Calculated properties

Ca2ZnN2 (space group I4/mmm, no. 139), on the lattice of Sr2ZnN2 by DFT-PBEsol (remark: doubtful) → static dielectric constant κ 44.3
Ca3SiSe (space group Imma, no. 74) by DFT-PBEsol → atomic volume 29.9 Å3/atom
K2Au2I3Br3 (space group Fmm2, no. 42), on the lattice of K2Au2I3Cl3 by DFT-PBE → calculated Eg (direct) 0.368 eV
Fe4Zn13Si4 (space group F-43m, no. 216) by DFT-PBE → a 10.69 Å
TaNbC2 (space group P-6m2, no. 187) by DFT-PBE (remark: without LO-TO splitting) → highest optical phonon frequency at Γ 671 cm-1
TiTaMoSi6 (space group P2, no. 3) by WC (remark: doubtful: it includes the strain energy of another functional's geometry) → ΔHf -0.57 eV/atom
2H-SnS2, +3% shear strain between [11-20] and [1-100] by PBE+D3(BJ) → calculated Eg (direct) 1.733 eV [measured: unstrained SnS2 (CdI2 type (C6), P-3m1): smallest direct gap 2.88 eV (direct transition, optical absorption)]
VSn3S8 (space group P2/m), -2.4% uniaxial strain along [010] by DFT-PBEsol → D(E) averaged from about 0.4 eV below to about 0.4 eV above EF 0.318 states/eV per atom, DOS spin polarization near EF 42.26 %, max. atomic spin moment ms 0.684 Bohr magnetons
MgCd2Zn3O6 (space group P3m1), +2% biaxial strain in the (0001) plane, other dimensions held by DFT (LDA) → calculated band gap 0.23 eV
zinc-blende InAs (space group F-43m), +1.5% uniaxial strain along [111] by DFT-PBE → strain energy 1.612 meV per atom, applied uniaxial stress (σ > 0 for tension) 1.197 GPa
GeP, sheet by DFT-r2SCAN → a 3.620 Å, lattice parameter b 21.22 Å, average nearest-neighbour interatomic distance 2.338 Å, geometric thickness (center to center of the outermost atoms) 4.891 Å, d_min(P–first shell) 2.332 Å, largest P–ligand distance in the first coordination shell 2.371 Å
RuPt4 (space group I4/mmm, no. 139), +0.75% biaxial strain in the (001) plane by DFT-PBE (remark: doubtful) → D(E) averaged from about 0.2 eV below to about 0.2 eV above EF 1.284 states/eV per atom, strain energy 1.919 meV per atom